Relaxed structures from a DFT study of SiCl4 adsorbed on Si-terminated tetragonal WSi2(112) precovered with 14.5 Si per nm²

They can include metastable forms and reference structures, such as a clean host or a free molecule. Learned potentials proposed many of the starting structures, and made any amorphous part.

A slab (Cl4Si79W24), relaxed in rev-vdW-DF2 with the first 48 atoms held:
107
Lattice="12.8777 0 0 -3.2607 9.6582 0 0 0 30" pbc="T T F"
Si 3.079 3.092 6
Si 9.518 3.092 6
Si -0.154 6.311 6
Si 6.285 6.311 6
Si 3.051 9.531 6
Si 9.49 9.531 6
Si 5.51 2.3 6.67
Si 11.949 2.3 6.67
Si 2.276 5.519 6.67
Si 8.715 5.519 6.67
Si -0.957 8.739 6.67
Si 5.482 8.739 6.67
W 1.479 1.485 7.321
W 7.918 1.485 7.321
W 4.685 4.705 7.321
W 11.124 4.705 7.321
W 1.451 7.924 7.321
W 7.89 7.924 7.321
Si 3.887 0.671 7.973
Si 10.326 0.671 7.973
Si 0.654 3.89 7.973
Si 7.093 3.89 7.973
Si 3.86 7.109 7.973
Si 10.299 7.109 7.973
Si 3.085 3.098 8.643
Si 9.524 3.098 8.643
Si -0.148 6.317 8.643
Si 6.29 6.317 8.643
Si 3.057 9.537 8.643
Si 9.496 9.537 8.643
W 5.493 2.283 9.294
W 11.932 2.283 9.294
W 2.26 5.503 9.294
W 8.699 5.503 9.294
W -0.973 8.722 9.294
W 5.465 8.722 9.294
Si 1.462 1.468 9.946
Si 7.901 1.468 9.946
Si 4.668 4.688 9.946
Si 11.107 4.688 9.946
Si 1.435 7.907 9.946
Si 7.874 7.907 9.946
Si 3.893 0.676 10.616
Si 10.332 0.676 10.616
Si 0.66 3.896 10.616
Si 7.099 3.896 10.616
Si 3.866 7.115 10.616
Si 10.304 7.115 10.616
W 3.084 3.092 11.334
W 9.519 3.091 11.271
W -0.171 6.319 11.287
W 6.289 6.316 11.326
W 3.049 9.517 11.284
W 9.492 9.533 11.255
Si 5.503 2.265 11.878
Si 11.921 2.29 11.909
Si 2.257 5.497 11.934
Si 8.709 5.513 11.896
Si -1.01 8.723 11.915
Si 5.471 8.717 11.907
Si 1.454 1.464 12.622
Si 4.664 4.693 12.647
Si 7.94 8.005 12.552
Si 7.93 1.461 12.661
Si 11.098 4.704 12.665
Si 1.421 7.937 12.669
W 3.905 0.691 13.232
W 10.352 0.697 13.246
W 0.638 3.918 13.236
W 7.121 3.867 13.173
W 3.842 7.128 13.274
W 10.289 7.124 13.325
Si -0.243 6.333 13.841
Si 9.539 3.124 13.859
Si 6.284 6.206 13.915
Si 3.031 9.54 13.882
Si 2.955 2.977 13.981
Si -0.488 1.835 14.41
Si 5.441 2.488 14.454
Si 8.648 5.486 14.491
Si 5.388 9.017 14.482
Si -1.218 9.053 14.511
Si 1.976 5.92 14.559
Si 8.62 8.635 14.865
Si -0.626 4.067 15.609
Si 4.687 6.096 15.681
Si 4.614 0.386 15.786
Si 9.557 1.475 15.795
Si 7.662 3.222 15.769
Si 10.73 5.995 15.803
Si 3.279 8.07 16.041
Si 3.868 3.87 16.052
Si 7.057 7.161 16.096
Si 0.123 0.537 16.311
Si 1.58 4.541 16.555
Si -0.677 7.57 16.829
Si 2.376 0.171 16.897
Si 5.568 2.36 16.899
Si 8.539 5.332 16.907
Si 5.427 8.952 16.879
Si 11.497 2.264 17.042
Si 1.527 6.802 17.066
Cl 2.787 2.339 19.781
Cl 1.74 9.499 19.781
Si 4.415 1.551 20.731
Cl 5.934 2.904 20.721
Cl 3.908 1.105 22.649

A slab (Cl4Si79W24), relaxed in rev-vdW-DF2 with the first 48 atoms held:
107
Lattice="12.8777 0 0 -3.2607 9.6582 0 0 0 30" pbc="T T F"
Si 3.079 3.092 6
Si 9.518 3.092 6
Si -0.154 6.311 6
Si 6.285 6.311 6
Si 3.051 9.531 6
Si 9.49 9.531 6
Si 5.51 2.3 6.67
Si 11.949 2.3 6.67
Si 2.276 5.519 6.67
Si 8.715 5.519 6.67
Si -0.957 8.739 6.67
Si 5.482 8.739 6.67
W 1.479 1.485 7.321
W 7.918 1.485 7.321
W 4.685 4.705 7.321
W 11.124 4.705 7.321
W 1.451 7.924 7.321
W 7.89 7.924 7.321
Si 3.887 0.671 7.973
Si 10.326 0.671 7.973
Si 0.654 3.89 7.973
Si 7.093 3.89 7.973
Si 3.86 7.109 7.973
Si 10.299 7.109 7.973
Si 3.085 3.098 8.643
Si 9.524 3.098 8.643
Si -0.148 6.317 8.643
Si 6.29 6.317 8.643
Si 3.057 9.537 8.643
Si 9.496 9.537 8.643
W 5.493 2.283 9.294
W 11.932 2.283 9.294
W 2.26 5.503 9.294
W 8.699 5.503 9.294
W -0.973 8.722 9.294
W 5.465 8.722 9.294
Si 1.462 1.468 9.946
Si 7.901 1.468 9.946
Si 4.668 4.688 9.946
Si 11.107 4.688 9.946
Si 1.435 7.907 9.946
Si 7.874 7.907 9.946
Si 3.893 0.676 10.616
Si 10.332 0.676 10.616
Si 0.66 3.896 10.616
Si 7.099 3.896 10.616
Si 3.866 7.115 10.616
Si 10.304 7.115 10.616
W 9.487 9.531 11.236
W 3.084 3.093 11.331
W 9.516 3.084 11.258
W -0.157 6.323 11.274
W 6.28 6.318 11.335
W 3.044 9.515 11.306
Si 5.512 2.259 11.897
Si 11.925 2.278 11.915
Si 2.257 5.501 11.919
Si 8.716 5.508 11.89
Si -1.03 8.748 11.932
Si 5.47 8.713 11.922
Si 1.438 1.462 12.597
Si 4.695 4.712 12.627
Si 11.102 4.679 12.646
Si 7.953 7.994 12.566
Si 7.928 1.462 12.684
Si 1.422 7.932 12.678
W 10.365 0.701 13.233
W 0.648 3.91 13.2
W 7.143 3.875 13.187
W 10.321 7.097 13.244
W 3.871 0.71 13.256
W 3.833 7.117 13.323
Si -0.205 6.25 13.814
Si 9.566 3.119 13.85
Si 6.336 6.227 13.947
Si 3.015 9.521 13.932
Si 2.973 3.075 13.976
Si -0.498 1.834 14.469
Si 5.435 2.588 14.484
Si 8.744 5.501 14.486
Si -0.823 8.561 14.525
Si 5.383 9.061 14.489
Si 2.067 5.698 14.584
Si 8.841 8.758 14.769
Si 2.683 1.246 15.599
Si -0.471 4.118 15.655
Si 4.784 6.014 15.72
Si 9.67 1.469 15.802
Si 7.779 3.298 15.788
Si -2.034 6.091 15.835
Si 4.934 0.457 15.977
Si 7.204 7.252 16.038
Si 3.43 7.933 16.053
Si 3.808 3.85 16.173
Si 0.477 0.523 16.315
Si 1.313 7.012 16.74
Si 1.588 4.72 16.834
Si 5.699 2.521 16.946
Si 8.653 5.398 16.909
Si -0.877 8.046 16.877
Si 5.529 8.958 16.886
Si 11.707 2.212 16.983
Cl 2.802 1.514 19.421
Cl 2.219 9.17 19.531
Si 3.781 0.097 20.511
Cl -0.685 8.143 20.797
Cl 4.308 0.888 22.309

A slab (Cl4Si79W24), relaxed in rev-vdW-DF2 with the first 48 atoms held:
107
Lattice="12.8777 0 0 -3.2607 9.6582 0 0 0 30" pbc="T T F"
Si 3.079 3.092 6
Si 9.518 3.092 6
Si -0.154 6.311 6
Si 6.285 6.311 6
Si 3.051 9.531 6
Si 9.49 9.531 6
Si 5.51 2.3 6.67
Si 11.949 2.3 6.67
Si 2.276 5.519 6.67
Si 8.715 5.519 6.67
Si -0.957 8.739 6.67
Si 5.482 8.739 6.67
W 1.479 1.485 7.321
W 7.918 1.485 7.321
W 4.685 4.705 7.321
W 11.124 4.705 7.321
W 1.451 7.924 7.321
W 7.89 7.924 7.321
Si 3.887 0.671 7.973
Si 10.326 0.671 7.973
Si 0.654 3.89 7.973
Si 7.093 3.89 7.973
Si 3.86 7.109 7.973
Si 10.299 7.109 7.973
Si 3.085 3.098 8.643
Si 9.524 3.098 8.643
Si -0.148 6.317 8.643
Si 6.29 6.317 8.643
Si 3.057 9.537 8.643
Si 9.496 9.537 8.643
W 5.493 2.283 9.294
W 11.932 2.283 9.294
W 2.26 5.503 9.294
W 8.699 5.503 9.294
W -0.973 8.722 9.294
W 5.465 8.722 9.294
Si 1.462 1.468 9.946
Si 7.901 1.468 9.946
Si 4.668 4.688 9.946
Si 11.107 4.688 9.946
Si 1.435 7.907 9.946
Si 7.874 7.907 9.946
Si 3.893 0.676 10.616
Si 10.332 0.676 10.616
Si 0.66 3.896 10.616
Si 7.099 3.896 10.616
Si 3.866 7.115 10.616
Si 10.304 7.115 10.616
W 3.088 3.088 11.328
W 9.513 3.093 11.267
W -0.168 6.321 11.291
W 6.293 6.32 11.321
W 3.047 9.519 11.284
W 9.494 9.531 11.258
Si 5.503 2.266 11.886
Si 11.914 2.281 11.906
Si 2.262 5.491 11.916
Si 8.71 5.52 11.897
Si -1.006 8.723 11.925
Si 5.477 8.721 11.908
Si 1.46 1.468 12.628
Si 4.668 4.689 12.644
Si 7.939 8.006 12.559
Si 7.915 1.461 12.678
Si 11.098 4.702 12.666
Si 1.416 7.935 12.695
W 0.638 3.906 13.193
W 7.117 3.878 13.177
W 3.857 7.116 13.232
W 3.912 0.703 13.26
W 10.341 0.699 13.251
W 10.301 7.124 13.326
Si 9.536 3.126 13.848
Si 6.277 6.209 13.915
Si -0.219 6.321 13.86
Si 3.019 9.51 13.89
Si 2.944 3.025 13.999
Si -0.512 1.897 14.415
Si 5.419 2.535 14.469
Si 8.687 5.475 14.49
Si 2.052 5.806 14.464
Si 5.334 9.036 14.482
Si -1.209 9.058 14.526
Si 8.593 8.637 14.86
Si -0.473 4.137 15.654
Si 4.579 6.252 15.661
Si 4.569 0.453 15.843
Si 9.594 1.516 15.794
Si 7.675 3.246 15.77
Si 10.787 5.998 15.811
Si 3.855 3.979 16.108
Si 7.047 7.146 16.081
Si 0.149 0.541 16.244
Si 3.172 8.251 16.354
Si 1.665 4.858 16.613
Si 5.564 2.437 16.914
Si 8.56 5.346 16.894
Si -0.587 7.549 16.852
Si 5.463 8.985 16.863
Si 2.356 0.138 16.955
Si 11.564 2.302 17.01
Si 1.583 6.995 17.576
Cl 1.307 2.85 19.609
Cl 4.157 4.534 19.987
Cl 4.124 1.201 20.218
Si 3.087 2.913 20.606
Cl 2.741 3.058 22.605

A slab (Cl4Si79W24), relaxed in rev-vdW-DF2 with the first 48 atoms held:
107
Lattice="12.8777 0 0 -3.2607 9.6582 0 0 0 30" pbc="T T F"
Si 3.079 3.092 6
Si 9.518 3.092 6
Si -0.154 6.311 6
Si 6.285 6.311 6
Si 3.051 9.531 6
Si 9.49 9.531 6
Si 5.51 2.3 6.67
Si 11.949 2.3 6.67
Si 2.276 5.519 6.67
Si 8.715 5.519 6.67
Si -0.957 8.739 6.67
Si 5.482 8.739 6.67
W 1.479 1.485 7.321
W 7.918 1.485 7.321
W 4.685 4.705 7.321
W 11.124 4.705 7.321
W 1.451 7.924 7.321
W 7.89 7.924 7.321
Si 3.887 0.671 7.973
Si 10.326 0.671 7.973
Si 0.654 3.89 7.973
Si 7.093 3.89 7.973
Si 3.86 7.109 7.973
Si 10.299 7.109 7.973
Si 3.085 3.098 8.643
Si 9.524 3.098 8.643
Si -0.148 6.317 8.643
Si 6.29 6.317 8.643
Si 3.057 9.537 8.643
Si 9.496 9.537 8.643
W 5.493 2.283 9.294
W 11.932 2.283 9.294
W 2.26 5.503 9.294
W 8.699 5.503 9.294
W -0.973 8.722 9.294
W 5.465 8.722 9.294
Si 1.462 1.468 9.946
Si 7.901 1.468 9.946
Si 4.668 4.688 9.946
Si 11.107 4.688 9.946
Si 1.435 7.907 9.946
Si 7.874 7.907 9.946
Si 3.893 0.676 10.616
Si 10.332 0.676 10.616
Si 0.66 3.896 10.616
Si 7.099 3.896 10.616
Si 3.866 7.115 10.616
Si 10.304 7.115 10.616
W 9.487 9.532 11.237
W 3.085 3.093 11.333
W 9.516 3.084 11.259
W -0.158 6.322 11.273
W 6.281 6.318 11.335
W 3.044 9.515 11.305
Si 5.512 2.258 11.897
Si 11.926 2.279 11.915
Si 2.258 5.5 11.918
Si 8.715 5.509 11.891
Si -1.03 8.748 11.934
Si 5.47 8.714 11.92
Si 1.438 1.463 12.596
Si 4.696 4.712 12.627
Si 11.101 4.68 12.646
Si 7.953 7.995 12.567
Si 7.927 1.46 12.683
Si 1.422 7.931 12.677
W 10.363 0.702 13.232
W 0.647 3.911 13.201
W 7.142 3.873 13.189
W 10.321 7.097 13.248
W 3.871 0.708 13.256
W 3.836 7.118 13.317
Si 9.563 3.118 13.85
Si -0.208 6.252 13.808
Si 6.339 6.227 13.947
Si 3.014 9.518 13.935
Si 2.973 3.073 13.976
Si -0.505 1.84 14.467
Si 5.441 2.573 14.486
Si 8.748 5.495 14.488
Si -0.826 8.561 14.536
Si 5.384 9.057 14.487
Si 2.058 5.731 14.573
Si 8.835 8.757 14.773
Si 2.676 1.245 15.596
Si -0.491 4.117 15.653
Si 4.779 6.008 15.711
Si 9.667 1.466 15.801
Si 7.774 3.293 15.792
Si -2.035 6.1 15.843
Si 4.925 0.445 15.98
Si 7.204 7.252 16.037
Si 3.438 7.928 16.064
Si 3.812 3.843 16.166
Si 0.466 0.536 16.306
Si 1.588 4.714 16.788
Si 1.333 7.003 16.767
Si 8.649 5.399 16.91
Si -0.85 8.046 16.895
Si 5.534 8.955 16.885
Si 11.696 2.215 16.989
Si 5.695 2.508 16.952
Cl 2.612 1.727 19.328
Cl 3.888 4.744 19.975
Cl 0.613 4.209 20.268
Si 2.462 3.385 20.506
Cl 2.726 2.858 22.452

A slab (Cl4Si79W24), relaxed in rev-vdW-DF2 with the first 48 atoms held:
107
Lattice="12.8777 0 0 -3.2607 9.6582 0 0 0 30" pbc="T T F"
Si 3.079 3.092 6
Si 9.518 3.092 6
Si -0.154 6.311 6
Si 6.285 6.311 6
Si 3.051 9.531 6
Si 9.49 9.531 6
Si 5.51 2.3 6.67
Si 11.949 2.3 6.67
Si 2.276 5.519 6.67
Si 8.715 5.519 6.67
Si -0.957 8.739 6.67
Si 5.482 8.739 6.67
W 1.479 1.485 7.321
W 7.918 1.485 7.321
W 4.685 4.705 7.321
W 11.124 4.705 7.321
W 1.451 7.924 7.321
W 7.89 7.924 7.321
Si 3.887 0.671 7.973
Si 10.326 0.671 7.973
Si 0.654 3.89 7.973
Si 7.093 3.89 7.973
Si 3.86 7.109 7.973
Si 10.299 7.109 7.973
Si 3.085 3.098 8.643
Si 9.524 3.098 8.643
Si -0.148 6.317 8.643
Si 6.29 6.317 8.643
Si 3.057 9.537 8.643
Si 9.496 9.537 8.643
W 5.493 2.283 9.294
W 11.932 2.283 9.294
W 2.26 5.503 9.294
W 8.699 5.503 9.294
W -0.973 8.722 9.294
W 5.465 8.722 9.294
Si 1.462 1.468 9.946
Si 7.901 1.468 9.946
Si 4.668 4.688 9.946
Si 11.107 4.688 9.946
Si 1.435 7.907 9.946
Si 7.874 7.907 9.946
Si 3.893 0.676 10.616
Si 10.332 0.676 10.616
Si 0.66 3.896 10.616
Si 7.099 3.896 10.616
Si 3.866 7.115 10.616
Si 10.304 7.115 10.616
W 3.084 3.094 11.334
W 9.518 3.091 11.271
W -0.171 6.319 11.289
W 6.29 6.316 11.325
W 3.05 9.517 11.284
W 9.492 9.534 11.255
Si 5.503 2.265 11.879
Si 11.92 2.291 11.908
Si 2.257 5.498 11.934
Si 8.709 5.513 11.898
Si -1.011 8.723 11.918
Si 5.471 8.717 11.906
Si 1.455 1.466 12.619
Si 4.665 4.692 12.645
Si 7.941 8.004 12.551
Si 7.93 1.46 12.66
Si 11.096 4.704 12.666
Si 1.421 7.936 12.669
W 3.905 0.692 13.227
W 10.352 0.696 13.246
W 0.638 3.919 13.237
W 7.119 3.865 13.173
W 3.843 7.127 13.273
W 10.286 7.122 13.326
Si -0.243 6.335 13.847
Si 9.537 3.121 13.859
Si 6.283 6.204 13.915
Si 3.03 9.539 13.885
Si 2.957 2.978 13.98
Si -0.491 1.841 14.406
Si 5.445 2.477 14.461
Si 8.647 5.478 14.489
Si 5.394 9.009 14.48
Si -1.218 9.072 14.515
Si 1.981 5.916 14.558
Si 8.616 8.625 14.866
Si -0.626 4.066 15.616
Si 4.681 6.09 15.68
Si 4.591 0.378 15.779
Si 9.56 1.469 15.794
Si 7.656 3.212 15.771
Si 10.723 5.991 15.802
Si 3.282 8.07 16.035
Si 3.866 3.862 16.058
Si 7.055 7.155 16.096
Si 0.138 0.529 16.286
Si 1.581 4.547 16.559
Si -0.654 7.569 16.763
Si 2.376 0.164 16.941
Si 5.56 2.34 16.918
Si 8.534 5.324 16.902
Si 5.43 8.947 16.877
Si 11.507 2.249 17.041
Si 1.543 6.808 17.085
Cl 9.236 8.126 19.484
Cl -1.432 5.619 19.608
Si -2.139 7.279 20.57
Cl -0.622 8.617 20.797
Cl 10.027 6.731 22.393
